Computed values

Mo/AlN (10$\bar{1}$0) by r2SCAN with HSE06 band edges (remark: this method failed its lab check) → n-type Schottky barrier 2.73 eV, p-type Schottky barrier 2.88 eV
cubic Si (110) with a tetragonal AlInP$_{2}$ (112) [zincblende (110)] overlayer, lattice match 2 by r2SCAN+rVV10 → ideal work of separation 2.67 J/m2, smallest atom-to-atom distance between the two slabs 2.27 angstrom, interface dipole potential step -0.37 eV
tetragonal ScVO$_{4}$ (100) covered by InSe (0001) [P$\bar{6}$m2] by r2SCAN+rVV10 with HSE06 band edges → VBO (InSe relative to ScVO$_{4}$) 3.35 eV, CBO (InSe relative to ScVO$_{4}$) 0.31 eV
rhombohedral BaTiO$_{3}$ (11$\bar{2}$0) covered by rhombohedral BaGeF$_{6}$ (01$\bar{1}$2) by r2SCAN+rVV10 with HSE06 band edges → VBO (BaGeF$_{6}$ relative to BaTiO$_{3}$) -3.73 eV, CBO (BaGeF$_{6}$ relative to BaTiO$_{3}$) 1.16 eV